Simulation summary

Cr3PtB3 (space group Cmcm) was studied in r²SCAN, where its electrons per atom (filled shells, Cr 3d) equals 5.0, its band centre from the Fermi level (filled shells, Cr 3d) equals -2.32 eV, its electrons per atom (filled shells, Pt 5d) equals 8.7, its band centre from the Fermi level (filled shells, Pt 5d) equals -4.94 eV, its electrons per atom (filled shells, B 2p) equals 2.6 and its band centre from the Fermi level (filled shells, B 2p) equals -4.83 eV.